When ScMnCo4 [F-43m] is calculated with MACE-MPA-0 (machine-learned potential), the shear modulus (VRH average) is 53.81 GPa, the Young's modulus E in the Hill approximation is 140.9 GPa, the c11 is 185.5 GPa, the c12 is 91.69 GPa, the c44 is 58.97 GPa and the max. Γ phonon freq. (computed cell) is 288.0 cm^-1.
When Ba4AgZn [P4/mmm] is calculated with PET-OMat-S (machine-learned potential), the shear modulus (VRH average) is 7.38 GPa, the Young's modulus E in the Hill approximation is 18.57 GPa, the c11 is 25.62 GPa, the c12 is 7.08 GPa, the c13 is 7.00 GPa and the c33 is 21.60 GPa.
We ran DFT (PBEsol) on YRhF6 [R-3] and found that its shear modulus (VRH average) is 18.48 GPa, its Young's modulus E in the Hill approximation is 34.62 GPa, its c11 is 31.51 GPa, its c12 is -16.79 GPa and its c13 is 10.88 GPa.
We ran PET-OMAD-S+D3(BJ) (machine-learned potential) on BeZn2S2Se [I-4m2] and found that its shear modulus (VRH average) is 36.99 GPa, its Young's modulus E in the Hill approximation is 96.40 GPa, its c11 is 140.8 GPa, its c12 is 37.24 GPa, its c13 is 65.56 GPa and its c33 is 116.5 GPa.
We ran PET-OMat-S (machine-learned potential) on Hf2Si3C5 [Imm2] and found that its shear modulus (VRH average) is 113.2 GPa, its Young's modulus E in the Hill approximation is 281.9 GPa, its ν_VRH is 0.245, its longitudinal wave speed c_L in a polycrystal is 6.774 km s⁻¹, its transverse elastic wave velocity in the polycrystal is 3.934 km s⁻¹ and its Debye temperature from elastic wave velocities is 577.8 K.
We ran PET-MAD-S 1.6 (machine-learned potential) on Li2ZnGeS4 [I-42m] and found that its shear modulus (VRH average) is 23.08 GPa, its Young's modulus E in the Hill approximation is 59.62 GPa, its c11 is 71.58 GPa, its c12 is 47.38 GPa, its c13 is 33.24 GPa and its c33 is 62.88 GPa.
When ZrVN2 [P-6] is calculated with PET-MAD-S 1.6 (machine-learned potential), the shear modulus (VRH average) is 140.4 GPa, the Young's modulus E in the Hill approximation is 352.4 GPa, the c11 is 435.3 GPa, the c12 is 168.2 GPa, the c13 is 112.3 GPa and the c33 is 503.2 GPa.
When Mg6Ir2Rh [P-3m1] is calculated with PET-OMAD-S (machine-learned potential), the shear modulus (VRH average) is 45.66 GPa, the Young's modulus E in the Hill approximation is 117.2 GPa, the c11 is 174.4 GPa, the c12 is 72.85 GPa, the c13 is 38.92 GPa and the c33 is 166.1 GPa.
We ran DFT (PBEsol) on Mg4ZnHgO6 [C2/m] and found that its shear modulus (VRH average) is 69.52 GPa, its Young's modulus E in the Hill approximation is 181.1 GPa, its max. Γ phonon freq. (computed cell) is 548.3 cm^-1, its ν_VRH is 0.302, its longitudinal wave speed c_L in a polycrystal is 6.321 km s⁻¹ and its transverse elastic wave velocity in the polycrystal is 3.364 km s⁻¹.
When Cu2HgGeSSe3 [Cm] is calculated with DFT (PBEsol), the shear modulus (VRH average) is 24.90 GPa, the Young's modulus E in the Hill approximation is 66.66 GPa, the ν_VRH is 0.339, the longitudinal wave speed c_L in a polycrystal is 4.010 km s⁻¹, the transverse elastic wave velocity in the polycrystal is 1.980 km s⁻¹ and the Debye temperature from elastic wave velocities is 236.6 K.
We ran SevenNet-0 (machine-learned potential) on MnHgS2 [P3m1] and found that its shear modulus (VRH average) is 13.03 GPa, its Young's modulus E in the Hill approximation is 35.98 GPa, its c11 is 67.80 GPa, its c12 is 43.90 GPa, its c13 is 37.08 GPa and its c33 is 78.72 GPa.
We ran DFT (PBEsol) on CaSnS2 [P4/mmm] and found that its shear modulus (VRH average) is 33.17 GPa, its Young's modulus E in the Hill approximation is 84.39 GPa, its ν_VRH is 0.272, its longitudinal wave speed c_L in a polycrystal is 5.143 km s⁻¹, its transverse elastic wave velocity in the polycrystal is 2.877 km s⁻¹ and its Debye temperature from elastic wave velocities is 334.8 K.
We ran PET-OMAD-S (machine-learned potential) on Sr2AuAs [Fm-3m] and found that its shear modulus (VRH average) is 27.57 GPa, its Young's modulus E in the Hill approximation is 68.76 GPa, its c11 is 97.92 GPa, its c12 is 18.99 GPa, its c44 is 21.61 GPa and its ν_VRH is 0.247.
When Nb2AsP [Cm] is calculated with DFT (PBEsol), the shear modulus (VRH average) is 103.8 GPa, the Young's modulus E in the Hill approximation is 263.1 GPa, the ν_VRH is 0.268, the longitudinal wave speed c_L in a polycrystal is 6.643 km s⁻¹, the transverse elastic wave velocity in the polycrystal is 3.742 km s⁻¹ and the Debye temperature from elastic wave velocities is 488.4 K.
We ran PET-OMat-S (machine-learned potential) on La2NdYPd4 [Cm] and found that its shear modulus (VRH average) is 17.73 GPa, its Young's modulus E in the Hill approximation is 49.01 GPa, its max. Γ phonon freq. (computed cell) is 136.5 cm^-1, its ν_VRH is 0.382, its longitudinal wave speed c_L in a polycrystal is 3.433 km s⁻¹ and its transverse elastic wave velocity in the polycrystal is 1.501 km s⁻¹.
We ran PET-MAD-S 1.6 (machine-learned potential) on ordered AlAs0.2Sb0.8 [R3m] and found that its shear modulus (VRH average) is 29.31 GPa, its Young's modulus E in the Hill approximation is 74.38 GPa, its c11 is 96.40 GPa, its c12 is 34.50 GPa, its c13 is 27.95 GPa and its c33 is 109.1 GPa.
When Zn5HgS2Te4 [P3m1] is calculated with Stillinger-Weber (force field), the shear modulus (VRH average) is 23.51 GPa, the Young's modulus E in the Hill approximation is 63.91 GPa, the c11 is 112.5 GPa, the c12 is 58.05 GPa, the c13 is 61.21 GPa and the c33 is 95.96 GPa.
We ran DFT-LDA on In3AlSbAs3 [Pmm2] and found that its shear modulus (VRH average) is 28.34 GPa, its Young's modulus E in the Hill approximation is 73.11 GPa, its ν_VRH is 0.290, its theoretical Vickers hardness (H_v, empirical model) is 4.280 GPa, its longitudinal wave speed c_L in a polycrystal is 4.218 km s⁻¹ and its transverse elastic wave velocity in the polycrystal is 2.295 km s⁻¹.
We ran MACE-MPA-0 (machine-learned potential) on TiWP2 [P-3m1] and found that its shear modulus (VRH average) is 138.4 GPa, its Young's modulus E in the Hill approximation is 351.8 GPa, its c11 is 357.3 GPa, its c12 is 170.5 GPa, its c13 is 201.1 GPa and its c33 is 478.6 GPa.
When ordered ZnS0.8Te0.2 [P3m1] is calculated with DFT (PBEsol), the shear modulus (VRH average) is 30.89 GPa, the Young's modulus E in the Hill approximation is 80.78 GPa, the c11 is 113.8 GPa, the c12 is 50.95 GPa, the c13 is 40.85 GPa and the c33 is 137.0 GPa.
We ran PET-OMat-S (machine-learned potential) on RbNa2Ce3S6 [C2/m] and found that its shear modulus (VRH average) is 20.99 GPa, its Young's modulus E in the Hill approximation is 52.67 GPa, its max. Γ phonon freq. (computed cell) is 244.7 cm^-1, its ΔE_mix vs. R-3m RbCeS2 and R-3m NaCeS2 is 29.62 meV per atom, its ν_VRH is 0.255 and its longitudinal wave speed c_L in a polycrystal is 4.104 km s⁻¹.
When Mo5Al [Cmmm] is calculated with EAM (force field), the shear modulus (VRH average) is 90.99 GPa, the Young's modulus E in the Hill approximation is 236.7 GPa, the ν_VRH is 0.301, the longitudinal wave speed c_L in a polycrystal is 6.019 km s⁻¹, the transverse elastic wave velocity in the polycrystal is 3.214 km s⁻¹ and the Debye temperature from elastic wave velocities is 424.9 K.
We ran PET-OMat-S (machine-learned potential) on V2CuC [R-3m] and found that its shear modulus (VRH average) is 88.15 GPa, its Young's modulus E in the Hill approximation is 223.1 GPa, its c11 is 318.1 GPa, its c12 is 74.52 GPa, its c13 is 103.2 GPa and its c33 is 235.0 GPa.
We ran SevenNet-l3i5 (machine-learned potential) on ordered Mg0.75Cd0.25O [P-6m2] and found that its shear modulus (VRH average) is 40.79 GPa, its Young's modulus E in the Hill approximation is 110.0 GPa, its c11 is 162.7 GPa, its c12 is 122.2 GPa, its c13 is 80.04 GPa and its c33 is 194.8 GPa.